Calculated properties

| Formula | Space group | System | Theory | Theoretical energy band gap [eV] |
|---|---|---|---|---|
| rhombohedral BFO | R3c, rhombohedral | -1% biaxial strain in the (0001) plane | HSE06 hybrid DFT | 3.53 |